DFT results

1. SiTe₂ [P2₁/c, No. 14]: DFT-r2SCAN density 4.58 g/cm^3, signed distance to the hull of all other phases (positive above) 5 meV per atom, E_coh 3.17 eV/atom [observed: SiTe2 (phase not stated): density = 4.39 g/cm³]
2. LaY2Si6N11 [P4bm], (110) surface: DFT-r2SCAN surface energy per unit area 2.22 J m-2
3. Ca₃Sc₄O₈ [Cmcm, No. 63]: DFT-r2SCAN shear elastic modulus 81 GPa, modulus of elasticity 206 GPa
4. Er₂W₃O₁₂ [Ia-3d, No. 230]: PBE0 (remark: 4f levels left out) calculated band gap 6.97 eV